Calculated properties

Task: estimate the B3LYP-D4/C-PCM result for the second intermediate in the aqueous cleavage of the Si-As bond of SiF3-AsH2 (a cluster model of arsenic-doped silicon) by water (3 further explicit waters, in pure water, associative path; at this point: adduct).
Answer: internuclear distance of the scissile Si–As bond to the leaving group 2.378 Å, d(Si–O) of the new bond 1.697 Å and angle θ between the newly formed bond and the bond to the leaving group (LG) 119 degrees